Compound & Case & Method & Remark & Excess energy over the rutile-type (P42/mnm) bulk crystal [meV per cation] \\
\hline
a free-standing (100) film of 3 cation layers cut from rutile (P42/mnm) TiO2 & bare & LDA on r2SCAN+rVV10 geometries & not checked against measurements; these methods wrongly put other TiO2 phases below rutile & 663.2 \\